According to r²SCAN, an In atom (neighbours O at 2.07, 2.09, 2.14, 2.19 and 2.24 Å; nearest metal In at 3.04 Å) in amorphous In-Ga-Zn-O (In:Ga:Zn = 1:1:2) (defect-free, quenched sample 3) (remark: not checked against measurements; a learned potential made the glass) has an initial-state indium 1s core-electron binding energy minus its mean value in the film without defects of 0.14 eV.

At the HSE level, the N-for-O substitution in amorphous Ga-Zn oxide with 1 Ga to every 5 Zn (at an O site originally bonded to Zn at 1.90 Å, Zn at 1.95 Å, Zn at 1.99 Å, Zn at 2.06 Å, Fermi level at the conduction band minimum, against ½N2 and ½O2) (remark: a learned potential made the glass; not checked against measurements, and a related check on crystals missed; one site in one model) shows an energy of formation for charge state +1 of 6.02 eV and an energy of formation for charge state -1 of 3.52 eV.

At the r2SCAN+rVV10 level, H2 adsorbed on clean Ru(10$\bar{1}$0) (0.92 nm² cell) (remark: r2SCAN+rVV10's magnetism here may be an artefact; the adsorbed molecule has a nearly broken bond) shows a minimum interatomic distance between H of the adsorbed molecule and Ru of the substrate surface of 1.72 Å, a maximum H–H bond elongation in the adsorbed molecule relative to the free molecule of 25 % and a q$_{Bader}$ of the adsorbed molecule of -0.08 e.

According to RPBE//rev-vdW-DF2, the surface reaction W(CH$_{3}$)* + H* → W* + CH$_{4}$* on the Si-terminated tetragonal WSi$_{2}$(112) surface (remark: probably too high; only an estimate, as no saddle converged) has an activation energy relative to the separately adsorbed reactants of 1.30 eV.

According to optB88-vdW//rev-vdW-DF2, the elementary step *SiI$_{2}$N(C(CH$_{3}$)(NCH(CH$_{3}$)$_{2}$))(CH(CH$_{3}$)$_{2}$) → *SiIN(C(CH$_{3}$)(NCH(CH$_{3}$)$_{2}$))(CH(CH$_{3}$)$_{2}$) + *I on the Ni/Si termination of NiSi(111) (remark: the same calculation in rev-vdW-DF2 missed its lab check; the saddle has no imaginary mode on a rigid slab; close to its periodic image, so may depend on the cell's size) has a forward barrier E$_{a}$,fwd, referenced to the adsorbed reactant of 0.08 eV.

According to transition-state theory on rev-vdW-DF2//r2SCAN+rVV10, the reaction [C8H17O3P]H* + Ru(EtCp)2 → [C8H17O3P]Ru(EtCp)* + EtCpH (Ru(EtCp)2 = bis(ethylcyclopentadienyl)ruthenium) at a full inhibitor layer of octylphosphonic acid (bound by OctPO3H2 + OH* → PC8H18O3* + H2O; 0.7 per nm²) on methylated amorphous SiO$_{2}$ with 2.8 × 10¹⁴ Si-CH$_{3}$/cm² and 1.4 × 10¹⁴ OH/cm² (SiOCH model) (1.45 nm² cell, gas at 10 Pa) (remark: not checked against measurements; an unconfirmed saddle; one patch of a glass that a learned potential made; the slab may have a lower form; with estimated vibrations) has an Arrhenius activation energy of the reaction from the adsorbed state at 250 °C of 1.88 eV, a log10 of the rate constant from the adsorbed state in s⁻¹ at 250 °C of -4.9, a log10(k_−1/s⁻¹) for the reverse step at 250 °C of 5.4 and a log10 of the forward rate per site in s⁻¹ at 250 °C, ignoring the reverse reaction of -12.2.

According to r2SCAN+rVV10, octylphosphonic acid adsorbed on clean W(110) (1.48 nm² cell) (remark: crowded by its periodic images) has a minimum interatomic distance between O of the adsorbed molecule and W of the substrate surface of 2.09 Å, a maximum adsorption-induced O–H bond stretching in the molecule of 4 % and a q$_{Bader}$ of the adsorbed molecule of -0.16 e.

According to r2SCAN+rVV10, Rh single atom on defective free-standing 1H-WS$_{2}$ monolayer with a four-atom vacancy (1 W + 3 neighbouring S) cut from the upper side (remark: this method missed its lab check) has a binding energy at the global-minimum site with respect to the free atom, positive if bound of 6.72 eV, an energy at the top of the pass-through barrier, relative to the atom far from the sheet of -5.85 eV, a formation energy at the most stable site, referenced to bulk Rh of -0.93 eV, a ΔE$_{TS}$ for passing through the sheet (ref. bulk Rh) of -0.06 eV, an energy at the most stable site relative to an adatom on the pristine sheet of -4.04 eV and an E$_{TS}$ for penetration vs. adatom on the pristine sheet of -3.17 eV.

At the r2SCAN+SOC + Boltzmann transport with a constant mean free path level, hexagonal Zr$_{3}$Cu$_{4}$Si$_{2}$ [P$\bar{6}$2m] (r2SCAN structure) (remark: the same calculation in r2SCAN missed its lab check; a component's sign depends on the scattering that is assumed) shows an ordinary Hall coefficient R$_{0}$ at 295 K in a weak field parallel to a (negative for electron-like carriers) of -9.07 ×10⁻¹⁰ m³/C, a low-field ordinary R$_{H}$ (295 K, H ∥ c) of -2.28 ×10⁻¹⁰ m³/C and a directionally averaged low-field Hall coefficient R$_{0}$ at T = 295 K of -6.80 ×10⁻¹⁰ m³/C.

At the transition-state theory on HSE06-D3(BJ)//r2SCAN+rVV10 level, the reaction [C2H5O]* + MoO2Cl2 → Cl* + [C2H5O]MoO2Cl at a full inhibitor layer of ethanol (bound by EtOH + OH* → C2H5O* + H2O; 5.4 per nm²) on a-Al$_{2}$O$_{3}$ with an OH site density of 7.2 sites/nm² (1.11 nm² cell, gas at 10 Pa) (remark: not checked against measurements; an unconfirmed saddle; one patch of a glass that a learned potential made; the separated products may be too high; the slab has a lower form; with estimated vibrations) shows a log10 of the net rate per site in s⁻¹ at 250 °C, ignoring competing reactions of 4.1, a log10 of the net rate per site in s⁻¹ at 400 °C, ignoring competing reactions of 3.3 and a log10 of the net rate per site in s⁻¹ at 550 °C, ignoring competing reactions of 2.5.

According to HISS, one N atom replacing one O atom in amorphous In-Ga-Zn oxide (In:Ga:Zn atomic ratio 1:3:2) (at an O site originally bonded to Ga at 1.82 Å, Zn at 1.99 Å, Zn at 2.00 Å, Zn at 2.02 Å) (remark: a learned potential made the glass; not checked against measurements, and a related check on crystals missed; a single hole may be bound too weakly; one site in one model) has a (0/+1) level's depth below the conduction band minimum of 1.42 eV, a (-1/0) level's depth below the conduction band minimum of 1.82 eV, a (0/+1) level relative to the valence band maximum of 2.28 eV and a (-1/0) level relative to the valence band maximum of 1.88 eV.

At the PBE0-D3(BJ)//ωB97X-D3(BJ) level, gaseous AsEt (name: ethylarsenic) (remark: not checked against measurements) shows a vertical ionization energy of 8.56 eV, an E(neutral) − E(anion) with both at the neutral equilibrium geometry of 0.69 eV, an EA_ad of 0.75 eV and an anion vertical detachment energy of 0.74 eV.

At the r2SCAN+rVV10 level, a wurtzite GaN(0001) capacitor with Mo-terminated MoN(0001) electrodes under short-circuit boundary conditions (8 cation planes thick, NiAs-type MoN strained to fit the film, single domain) (remark: not checked against measurements; an interface reacted; carriers spilled into the film in r2SCAN+rVV10, so barriers and fields reflect a pinned band edge, not the interface) shows an out-of-plane internal field E$_{int}$ in the film (positive if parallel to the polarization) of 3.3 MV/cm.

According to HSE, ZrAu3 [Pmmn] (r2SCAN structure, axes a < c < b) has a specific Sharvin conductance, (001) plane of 0.386 ×10¹⁵ S/m², a specific Sharvin conductance, (100) plane of 0.461 ×10¹⁵ S/m², a specific Sharvin conductance, (010) plane of 0.690 ×10¹⁵ S/m², a specific Sharvin conductance, (110) plane of 0.534 ×10¹⁵ S/m², a specific Sharvin conductance, (101) plane of 0.457 ×10¹⁵ S/m² and a specific Sharvin conductance, (011) plane of 0.546 ×10¹⁵ S/m².

At the CCSD(T)//ωB97X-D3(BJ) level, I⁻ production by DEA to gas-phase SiH$_{2}$I$_{2}$ with SiH$_{2}$I as the neutral fragment (remark: not checked against measurements) shows a thermochemical reaction threshold ΔE(0 K) of 0.07 eV.

At the a collision-limit estimate on CCSD(T)//PBE0-D3(BJ) level, the gas-phase reaction Mg(acac)2(NH3) → Mg(acac)2 + NH3 (acac: acetylacetonato) (remark: not checked against measurements) shows a common logarithm of an upper bound on the high-pressure-limit rate constant in s⁻¹ at 200 °C of 10.3, a common logarithm of an upper bound on the high-pressure-limit rate constant in s⁻¹ at 300 °C of 11.3 and a common logarithm of an upper bound on the high-pressure-limit rate constant in s⁻¹ at 400 °C of 12.0.

According to HISS, missing oxygen atom in amorphous In-Ga-Zn oxide with In, Ga and Zn in the atomic ratio 2:1:1 (171-atom sample no. 1, Fermi level at the conduction band minimum, against ½O2) (remark: a learned potential made the glass; not checked against measurements) has a minimum formation energy among the sites for charge 0 of 2.80 eV.

According to rev-vdW-DF2, CoCp2 adsorbed on Al/Co-terminated CoAl(110) (remark: this method missed its lab check on binding energies; the program warned about an electronic state) has a harmonic Gibbs free energy of adsorption at 10 Pa and 200 °C of 0.04 eV, a harmonic Gibbs free energy of adsorption at 10 Pa and 300 °C of 0.34 eV and a harmonic Gibbs free energy of adsorption at 10 Pa and 400 °C of 0.63 eV.

At the r2SCAN+rVV10 level, scandium and niobium co-doped tetragonal-phase ZrO$_{2}$ (P42/nmc), at 6.25% and 6.25% of cation sites, respectively (stress-free, one quasi-random Zr28Sc2Nb2O64 cell) (remark: this method missed its lab check) shows a relative energy with respect to the ferroelectric Pca2_1 phase of 27.5 meV per formula unit.

At the rev-vdW-DF2 level, RuO3(OH) adsorbed on Ru/Si-terminated CsCl-type RuSi(110) shows a net Bader charge of the adsorbate of -3.26 e, a ΔΦ upon adsorption (1 adsorbate per 0.97 nm²) of 0.20 eV and a largest harmonic frequency of the adsorbed species of 3606 1/cm.

According to ωB97M(2)//PBE0-D3(BJ), the gas-phase reaction BiH2Et → BiH2 + Et (remark: not checked against measurements) has a DH_298 (bond dissociation enthalpy) of 196.8 kJ mol⁻¹.

According to ωB97M-V/SMD//B3LYP-D4, Si–Si bond scission by OH⁻ in water for the silicon model cluster SiH$_{2}$(OH)–Si(OH)$_{3}$ (3 further explicit waters, etchant at 1 mol/L, associative path) (remark: this method missed its lab check) has a ΔE$_{el}$(separated reactants → product complex) of -228.8 kJ mol⁻¹.

At the r2SCAN+rVV10 level, a free-standing (0001) film of 5 cation layers cut from layered hexagonal (P63/mmc) ZnO (indexed on a 3.4 × 3.4 × 4.4 Å cell, bare) (remark: not checked against measurements) shows a surface stress σ$_{s}$ parallel to the 3.42 Å side of the cell (+ tensile, − compressive) of 2.85 N/m, a surface stress σ$_{s}$ perpendicular to the 3.42 Å cell vector (negative if compressive) of 2.85 N/m and an absolute value of the shear surface stress τ$_{xy}$ with x parallel to the 3.42 Å lattice vector of 0.00 N/m.

According to harmonic transition-state theory on RPBE//rev-vdW-DF2, H$_{2}$(ads) → 2 H(ads) on Rh(111) with 4.0 preadsorbed Cl atoms per nm² (1.01 nm² cell) has a common logarithm of the rate constant of the back reaction in s⁻¹ per site, at 300 °C and unit coverages of 10.8 and a decadic logarithm of the reactive sticking coefficient at 300 °C in the absence of blocking by the layer of -1.7.